Calculated properties

formula  case  functional  remark  transition-state destabilisation relative to the clean surface, both energies referenced to the gas (positive = less stable) [eV]
reaction H2O2* → 2 OH* on Ir(111) precovered with 2.5 Me-amd per nm²  1.61 nm² cell, Me-amd: N,N'-dimethylacetamidinate  rev-vdW-DF2  this method missed its lab check on clean surfaces' barriers; it binds differently on the clean surface; the clean surface's cell may differ in width  -0.14
the reaction H2O2* + Cl* → OOH* + HCl* on Rh(111) precovered with 6.0 Cl per nm²  1.01 nm² cell  optB88-vdW//rev-vdW-DF2  the same calculation in rev-vdW-DF2 missed its lab check on clean surfaces' barriers; only an estimate, as no saddle converged; the clean surface's value is doubtful; the top lies below the separated reactants or products  0.18
reaction MoH2Cp2* → MoH2(Cp)* + (Cp)* on Mo(110) precovered with 10.3 CO per nm²  1.75 nm² surface supercell  RPBE//rev-vdW-DF2  the saddle has no imaginary mode on a rigid slab  5.04
reaction Ru(cymene)(tmm)* + O* → Ru(cyclo[C(CH(CH3)2)CHCHC(CH2)CHCH])(tmm)* + OH* on Ru(0001) precovered with 5.0 O per nm²  1.59 nm² cell, cymene: p-cymene, tmm: trimethylenemethane  r2SCAN+rVV10//rev-vdW-DF2  the same calculation in rev-vdW-DF2 missed its lab check on clean surfaces' barriers; the clean surface's cell may differ in width  0.76
reaction TiCpCl3* + H* → TiCl3* + CpH* on Si-terminated C54-TiSi2(111) precovered with 13.9 H per nm²  1.36 nm² surface supercell  RPBE//rev-vdW-DF2  the barrier may be too high, as the path starts above the reactants' lowest state; the surface itself rearranges; the layer rearranges into a higher form than its reference, and a lower one may exist; may include a further rebuilding of the surface; the clean surface's value is doubtful; only an estimate, as no saddle converged; further bonds break past the saddle  2.00